| formula | symmetry | case | method | remark | result |
|---|---|---|---|---|---|
| SO2 on the bare NiAl(110) surface | - | molecular adsorption, coverage 1.08 nm⁻² | r2SCAN+rVV10 | - | net Bader charge on the adsorbate -1.49 e; work function change on adsorption 0.16 eV |
| tetragonal BTO | P4mm | iron substituting for barium, each chemical potential set to the energy per atom of the pure element | r2SCAN with HSE06 band edges | the perfect host is probably unstable at 0 K; not checked against measurements | formation energy with Fermi level in mid gap 4.67 eV; most stable charge with Fermi level in mid gap 1 e |
| rhombohedral aluminium fluoride | - | silicon substituting for fluorine | r²SCAN | - | distance from the Si atom to its nearest neighbour, Al (charge -3) 2.25 Å; displacement of the Si atom from the lattice site (charge -3) 1.08 Å |
| isolated system of one neutral technetium atom and one neutral tungsten atom | - | lowest electronic state found, head-on collision, vs. center-of-mass energy | scalar-relativistic LDA | not checked against measurements; lacks spin-orbit coupling, which matters here | distance of closest approach (at 1 eV) 1.571 Å; distance of closest approach (at 3 eV) 1.542 Å; distance of closest approach (at 10 eV) 1.464 Å; distance of closest approach (at 30 eV) 1.335 Å; distance of closest approach (at 100 eV) 1.138 Å |
| Zn solute atom at a CSL interface of Cu(111) and Ru(0001) | - | one solute per 0.72 nm² of interface, lattice-matched at 13:12 surface cells with a 16.1° twist, mismatch strain of -2.7% and -2.7% taken up by Ru | r²SCAN | not checked against measurements; an idealized interface, with no sites tried inside the Ru; the conductor would break within itself first | free-surface segregation energy from a substitutional site in bulk Cu (negative if bound) (solute on the Cu fracture surface) -0.24 eV |
| NaAu2 | Fd-3m | r2SCAN structure | r2SCAN+SOC + Boltzmann transport with a constant mean free path | the same calculation in r2SCAN missed its lab check | apparent carrier density from the size of the mean Hall coefficient at 295 K 3.75 ×10²² cm⁻³; Hall mobility at 295 K per nm of mean free path 1.04 cm²/(V s) |
| ZrNi2Al5 | I4/mmm | - | RPBE | not checked against measurements | Fermi surface area summed over both spins 17.6 Å⁻²; mean Fermi velocity 5.62 ×10⁵ m/s; density of states at the Fermi level 0.315 states/(eV atom) |
| NH/Mo(111) adsorption system | - | - | RPBE//rev-vdW-DF2 | the same calculation in rev-vdW-DF2 missed its lab check | formation energy (against NH3(g) and H2(g)) -0.33 eV |